Computed values

r2SCAN+rVV10 predicts that C₁₀H₁₀BrNO₃S (P1̄, triclinic) has an E above hull of 287 meV atom⁻¹, a cohesive energy (E_coh) of 4.77 eV per atom and a crystallographic density D_x of 1.87 g/cc.